BiNiPd6 in P4/mmm, No. 123 | PBEsol | lowest q = 0 optical phonon frequency ν_opt (minus sign if imaginary) 77.51 1/cm
Be8CoIrAl2 in P-4m2, -1% uniaxial strain along [100] | r2SCAN | calculated electronic band gap 0.42 eV
Ti3Se5 in C2/c | vdW-DF-C09 | average DOS within approximately ±0.4 eV of the Fermi level 0.703 states/eV per atom
P6Sr in Fddd, No. 70 | SOGGA | atomic volume 19.3 A^3/atom
Fe5PdPt4 in Pmmm, No. 47 | EAM (force field) | lowest q = 0 optical phonon frequency ν_opt (minus sign if imaginary) 38.28 1/cm
InAl4N2P3 in R3m, +2% biaxial strain in the (0001) plane | B1WC | calculated electronic band gap 0.77 eV
CoIr4Zn in P4/mmm | PET-OMat-S (machine-learned potential) | VRH shear modulus G 125.6 GPa | E_VRH 321.0 GPa | C11 481.8 GPa | C12 115.2 GPa | C13 158.3 GPa | C33 354.9 GPa
Ni3P2 in P-4m2 | HSE06 | formation energy from the elements -0.41 eV/atom
GeHfLiRh in F-43m, No. 216 | LDA | atomic volume 14.3 A^3/atom
β-O7V2Zn2, (001) in-plane biaxial strain of -4.5%, no out-of-plane cell relaxation | HSE06 | average electron effective mass 1.29 m0
ScNi3Ga2 in P63/mmc, -2% uniaxial strain along [0001] | mTASK | average DOS within approximately ±0.4 eV of the Fermi level 0.416 states/eV per atom
Lu4NO3 in Pm-3m, No. 221, constrained to the Sc4NO3 lattice | r2SCAN | compression modulus 334 GPa